First-principles data

crystal, system, method, remark, log_10 K (25 °C), "standard free energy of reaction (ΔG°_r, 25 °C) [kJ mol⁻¹]"
formation of [As(H2PO4)2(OH)4]⁻ from [As(HPO4)(OH)4]⁻ and H3PO4 in water, "ligand, in any protonation state: phosphate", ωB97M-V/SMD//B3LYP-D4 with no outer waters, "not checked against measurements, and ωB97M-V/SMD's mean absolute error on binding constants is 9.3 log units", 0.9, -5.4